Simulation summary

r²SCAN+rVV10 predicts that MeOH adsorbed on a free sheet of graphene (coverage 0.77 per nm², intact) has a deformation energy of the surface of 0.00 eV, a deformation energy of the adsorbate of 0.00 eV, an interaction energy of the deformed adsorbate and surface of -0.22 eV, a nonlocal dispersion term of the adsorption energy of -0.12 eV, a zero-point energy change on adsorption of 0.01 eV and a highest harmonic wavenumber of the adsorbate of 3808 cm-1.
PBE0-D3(BJ)//ωB97X-D3(BJ) predicts that the gas-phase dissociation MoMe(CO) → MoMe + CO (remark: not checked against measurements) has a bond dissociation energy at 0 K of 1.06 eV.
rev-vdW-DF2 gives an ordered monolayer of the thiol C12H10S (R-SH → RS* + H*, R = biphenyl-4-yl, H* on a surface anion) on clean monoclinic ZrO2(-111) (4.51 molecules per square nanometre, with 2 in the computational cell) (remark: not checked against measurements; protons moved, so the layer isn't quite the equation's product) a reaction energy per molecule (from the uncoated surface and the gas, negative if favourable) of -1.60 eV and a reaction energy per area (from the uncoated surface and the gas, negative if favourable) of -7.2 eV/nm².
r2SCAN gives a Ga atom (bonded to 4 O at 1.78 to 1.95 Å) in amorphous InGaZnO_x (In/Ga/Zn molar ratio 1/1/2) (defect-free quenched configuration #6) (remark: such values missed their lab check; a learned potential made the glass) a quadrupole coupling C_Q of ⁷¹Ga of 24.5 MHz and a field-gradient asymmetry η of 0.76.